Simulation summary

At the HSE level, a W-on-Si substitution in hafnon (hafnium orthosilicate) (Δμ_i = 0 for all elements, relative to the elemental phases) (remark: a hybrid suits this metal reservoir poorly; not checked against measurements) shows a formation energy in the -4 charge state with the Fermi level at the valence band maximum of 30.61 eV.

At the rev-vdW-DF2 level, MoO2Br2 adsorbed on Mo(321) already carrying 7.2 CO adsorbates per square nanometre (1.11 nm² of surface per periodic cell) (remark: this method missed its lab check on clean surfaces; the layer rearranges into a higher form than its reference, and a lower one may exist; it may split as it lands) shows an adsorption energy, with more negative values meaning stronger binding of -4.53 eV.

At the r²SCAN on HSE06 geometries level, a pair made of a Ga-on-Hf substitution and a W-on-Hf substitution in ordered Hf0.5Zr0.5O2 (Pc, no. 7) (polar orthorhombic phase, Hf and Zr in alternate (001) planes, charge 0, spin 1/2, about C1 symmetry, nucleus: W with 7 O at 1.89 to 2.28 Å, part of the defect and with the most spin) shows a local spin population from Voronoi analysis of 0.732 electrons.

At the RPBE//r²SCAN+rVV10 level, NH2/NH-bearing a-Si3N4 in a rearranged geometry after 0.9 NH2 → Br substitutions per nm² (simulation cell with a 1.16 nm² cross-section parallel to the surface) (remark: one patch of a glass that a learned potential made; the starting surface has a lower form) shows a change in vacuum level on surface modification, aligned to the potential in the slab interior of 0.23 eV.

At the r²SCAN on HSE06 geometries level, a Pt-on-Ga substitution in gallium(III) arsenide (charge 0, spin 3/2, about Td symmetry, nucleus: Ga with 4 As at 2.45 to 2.46 Å, 8.01 Å from the atom with the most spin, mean of 12 alike) (remark: the ground state is unsure) shows a local spin population from Voronoi analysis of 0.007 electrons.

According to HSE, a pair made of an Al-on-Ga substitution and a Fe-on-Ga substitution in gallium(III) nitride (charge 0, spin 5/2, about C1 symmetry, nucleus: Ga with 4 N at 1.94 to 1.95 Å, 3.18 Å from the atom with the most spin, the higher in isotropic coupling's size of 2 such) (remark: the isotropic part lacks core polarization) has a smallest-magnitude principal value of the ⁶⁹Ga hyperfine tensor of 5.22 MHz, a middle principal value of A(⁶⁹Ga) by magnitude of 6.01 MHz and a largest-magnitude principal value of the ⁶⁹Ga hyperfine tensor of 8.41 MHz.

At the PBEsol ΔSCF on r²SCAN+rVV10 geometries level, a C atom (bonded to 3 H and N; one of 8 alike) of intact adsorbed Hf(NMe2)4 on clean m-HfO2(001) (adsorbed at a surface density of 0.95 × 10¹⁴ per cm²) (remark: not checked against measurements; the surface is metastable, as it has a lower form; partly dissociated, with a bond stretched by over 18%; includes a rearrangement of the slab) shows a carbon 1s core-electron binding-energy shift relative to C bonded to 3 H and N in gaseous Hf(NMe2)4, averaged over 8 such atoms of -0.52 eV.

At the DD-r²SCAN level, Sb on N's site in wurtzite AlN (P63mc) (net spin 0 μB at charge +6 and 1 μB at charge +5) (remark: one charge is never the lowest (negative U); an unsure charge correction; such values missed their lab check) shows a PL band width W(0 K) for electron capture by the +6 state of 0.54 eV.

At the optB88-vdW//rev-vdW-DF2 level, Ni(iPr-amd)2 adsorbed on Al-terminated NiAl(100) (iPr-amd: N,N'-diisopropylacetamidinate) (remark: the same calculation in rev-vdW-DF2 missed its lab check; an adsorbed state has a lower form, perhaps behind a barrier; some starts fell apart, so it may be short-lived) shows an adsorption energy, with more negative values meaning stronger binding of -1.41 eV and a reaction energy to form it from solid nickel and gaseous CH4, NH3 and H2 of 13.26 eV.

At the r²SCAN+rVV10 level, the reaction Al-O + NH3 → Al-NH2 + H-O of one molecule with one Al-O bond in Al2SiO5 (amorphous) (for one 1.8 Å bond chosen as representative, with 4 O around the Al under attack and 1 Si plus 2 Al around the leaving O, at 92° and 138° to the bond) (remark: this method missed its lab check on reaction energies; a learned potential made the glass; other bonds change too; the search is unsure in glasses with a metal) shows a Gibbs free energy of reaction at 25 °C with each gas at 1 bar of 2.07 eV, a Gibbs free energy of reaction at 400 °C with each gas at 1 bar of 2.73 eV and a Gibbs free energy of reaction at 900 °C with each gas at 1 bar of 3.57 eV.

At the rev-vdW-DF2 level, Al(N(CH3)2)3 adsorbed on Al-terminated θ-CuAl2(001) precovered with 2.2 dmap per nm² (1.83 nm² cell, dmap: 1-dimethylamino-2-propoxide) (remark: this method missed its lab check on clean surfaces; the layer rearranges into a higher form than its reference, and a lower one may exist) shows an adsorption energy, with more negative values meaning stronger binding of -1.12 eV and a change in adsorbate binding energy from the clean surface (positive = weakened, negative = strengthened) of 1.56 eV.

At the ωB97M-V/SMD//B3LYP-D4 level, the aqueous oxidation of the In-As bond of In(OH)2(H2O)-AsH2 (a cluster model of InAs) by H2O2 (6 further explicit waters, etchant at 1 mol/L, multistep oxidation) (remark: this method missed its lab check; probably too high, as this functional overestimates saddles with a long O-O bond; the metal has fewer neighbors than in many solids, so may react far more easily than its film; the metal may hold too few waters; ωB97M-V's barriers on metals are below measured ones) shows a gas-phase ΔE_el part of the activation Gibbs energy at 25 °C of 123.5 kJ mol⁻¹, a continuum solvation contribution to the Gibbs energy of activation at 25 °C of -0.2 kJ mol⁻¹, a zero-point component ΔE_ZPE of the Gibbs activation energy at 25 °C of -4.2 kJ mol⁻¹, a thermal enthalpy part of the Gibbs energy barrier at 25 °C of -1.2 kJ mol⁻¹ and an entropic barrier −TΔS‡ at 25 °C of 4.5 kJ mol⁻¹.